DFT results

According to hybrid DFT (HSE06), Hf substituting for Sn in rock-salt SnTe (space group Fm-3m) (1 in 16) has a theoretical widest gap near the Fermi level of 0.640 eV and a theoretical gap between filled and empty levels of 0.000 eV. Experiment gives undoped SnTe (NaCl type, Fm-3m) a band gap of 0.3 eV.
At the hybrid DFT (HSE06) level, Ga3AlAs3Sb (11-20) (space group R3m) (8.2 Å thick) shows an electron affinity of 3.8 eV.
At the SevenNet-0 (machine-learned potential) level, BaIrPtS6 (space group P312) shows an energy of formation of -0.6 eV/atom.
According to hybrid DFT (HSE06), ordered SrSe0.8Te0.2 (100) (space group I4/m) (9.9 Å thick) has a mean distance to the nearest neighbour of 3.033 Å, a distance between the film's outermost nuclei of 8.955 Å and a shortest distance between two atoms of 2.955 Å.
At the DFT (r2SCAN) level, a (100)-oriented film of CrRh3 (thickness ~8 Å, V replacing the outermost Cr atoms) (remark: doubtful) shows a net moment of 0.3 μB/atom.
According to DFT (PBEsol), ordered Mg0.75Zn0.25Se (space group I-42m) has an energy of formation of -1.1 eV/atom.
At the DFT (r2SCAN) level, Au incorporated on the Co sublattice in delafossite PdCoO2 (sublattice concentration 1/7) shows a lattice constant a of 2.880 Å, a lattice constant c of 17.91 Å, a mean distance from the doped site to its 6 nearest neighbours of 2.082 Å and a change in volume per atom of 4.825 %.
According to hybrid DFT (HSE06), a (100) film of InGaN2 (about 8 Å thick ({11-20} on the underlying hexagonal axes), with Al for the outermost In) has a theoretical smallest direct gap of 2.155 eV.
At the WC level, ordered SrMg0.5Zn0.5 (11-20) (space group R3m) (9.5 Å thick) (remark: doubtful: it includes the strain energy of another functional's geometry) shows a surface energy of 0.7 J/m2.
At the SevenNet-0 (machine-learned potential) level, Li incorporated on the Au sublattice in Nb6RuAu (space group Pm-3) (sublattice concentration 1/4) shows a substitution energy of 1.8 eV.
At the HSE06+D3(BJ) level, Hf2Ta2TeSe (space group Imma) shows a volume of 20 Å³/atom.
At the vdW-DF2 level, the (010) surface of CrRu2 (space group Pnma) (8.0 Å film) shows a density of states within about 0.2 eV of the Fermi level of 1.094 states/eV per atom.
At the DFT (r2SCAN) level, Ti2TaMoC3 (space group P-1) shows a density of 8.248 g/cm³, a mean distance to the nearest neighbour of 2.106 Å, a lattice constant a of 5.327 Å, a lattice constant b of 6.151 Å, a lattice constant c of 6.155 Å and a mean distance from Ta to its 5 nearest neighbours of 2.180 Å.
At the DFT (r2SCAN) level, Ta substituting for Ti in ScTiSi (space group P4/nmm) (1 in 8) shows a substitution energy of 0.1 eV.
At the DFT (r2SCAN) level, Sn incorporated on the Al sublattice in Sc2ZnAl2 (space group P4/mbm) (sublattice concentration 1/16) shows a substitution energy of -0.1 eV.
At the r²SCAN+SOC level, ordered Ba0.5Sr0.25Ca0.25 (space group F-43m) (remark: doubtful) shows a mean Fermi velocity of 2.055 10⁵ m/s.
At the DFT (PBEsol) level, RbMnVBr6 (11-20) (space group P312) (13.3 Å thick) shows a work function of 5.4 eV.
According to DFT (PBEsol), Sc on a lattice site (12-fold site) in δ-Cr (sublattice concentration 1/32) has a density of states within about 0.4 eV of the Fermi level of 0.907 states/eV per atom.
According to WC, Sn incorporated on the As sublattice in γ-SrRh2As2 (sublattice concentration 1/10) (remark: doubtful: it includes the strain energy of another functional's geometry) has a substitution energy of 0.5 eV.
At the DFT (r2SCAN) level, a neutral Ca vacancy in CaAgBi (space group Cmc21) (24-atom cell) shows a mean outward shift of the defect site's first shell of neighbours of -0.040 Å and a largest shift of a host atom of 0.139 Å.
At the DFT (r2SCAN) level, the (010) surface of FePd6Au5 (space group Cmmm) (17.9 Å film) shows a density of states within about 0.2 eV of the Fermi level of 0.521 states/eV per atom, a spin polarisation near the Fermi level of -24.91 % and a largest spin moment on one atom of 3.663 μB.
At the hybrid DFT (HSE06) level, IrNi3B2 (001) (space group C2/m) (12.0 Å thick) shows a theoretical band gap of 0.0 eV.
At the DFT-LDA level, a (100)-oriented film of RhNi3 (film thickness ca. 8 Å, {0001} surface in the underlying hexagonal setting, Pd substitution at the outermost Ni positions) shows a net moment of 0.5 μB/atom.
According to PBEsol+SOC, a neutral missing W atom in MgZn2WO6 (space group R3) (40-atom host supercell) has a net spin moment of the cell of 5.999 μB, a largest spin moment on one atom of 0.629 μB and a largest orbital moment on one atom, in size of 0.007 μB.